{"formula": "MgMnRu4Ga2", "sg": "Immm, #71", "xc": "OFR2", "remark": "doubtful: it includes the strain energy of another functional's geometry", "energy of formation [eV/atom]": -0.18}
{"formula": "FePt3Ni12", "sg": "P4/mmm, #123", "case": "external pressure of 6 GPa", "xc": "PBEsol", "density of states within about 0.4 eV of the Fermi level [states/eV per atom]": 1.341, "spin polarisation near the Fermi level [%]": -45.98, "largest spin moment on one atom [μB]": 2.787}
{"formula": "InGa2AlAs4", "sg": "Pm", "case": "-1.5% uniaxial strain along [100]", "xc": "PET-OMat-S (machine-learned potential)", "energy relative to the unstrained cell [meV/atom]": 1.575, "uniaxial stress, positive in tension [GPa]": -1.317}
{"formula": "MoRu4Al3", "sg": "Cmmm, #65", "case": "Cmmm ordering, 42% unlike pairs", "xc": "PBEsol", "remark": "doubtful: it relaxed to a cell whose proportions differ from the given one's by over 8%", "density of states within about 0.4 eV of the Fermi level [states/eV per atom]": 0.402, "energy relative to the I4/mmm order [meV/atom]": -2.153}
{"formula": "C2H6Hg", "sg": "P2_1/c, #14", "case": "external pressure of 0.5 GPa", "xc": "HSE06+D3", "volume [Å³/atom]": 10.6}
{"formula": "Ba3Mg3CdAu4", "sg": "Cm, #8", "xc": "PET-MAD-S 1.6 (machine-learned potential)", "volume [Å³/atom]": 26.9}
{"formula": "C2N4O4S3", "sg": "C2/c", "xc": "DSH", "calculated band gap [eV]": 4.25}
{"formula": "ordered Sc0.625Ga0.375N", "sg": "Cmmm, #65", "xc": "PET-OMat-S (machine-learned potential)", "energy of formation [eV/atom]": -1.19}
{"formula": "Nb3Al2Mo4", "sg": "P-3m1", "case": "-4.5% uniaxial strain along [1-100], other dimensions held", "xc": "PBEsol", "density of states within about 0.2 eV of the Fermi level [states/eV per atom]": 0.655, "energy relative to the unstrained cell [meV/atom]": 32.99, "uniaxial stress, positive in tension [GPa]": -15.38}
{"formula": "Ba3Mg3In2Ga", "sg": "P-62m, #189", "xc": "AM05", "volume [Å³/atom]": 31.4}
{"formula": "Co2C", "sg": "Pbcn", "xc": "r²SCAN", "energy of formation [eV/atom]": 0.23, "expt.": "Co2C (Pnnm): formation enthalpy = 16.7 kJ/mol (298 K)"}
{"formula": "chalcopyrite CuAlS2", "sg": "I-42d", "xc": "PBEsol", "hole mass (harmonic mean over directions) [m_e]": 0.656, "expt.": "hole mass = 1.1 m_e (single crystal, heavy holes, topmost valence band V1, from exciton translation mass 1.0-1.3, exciton reflectivity analysis)"}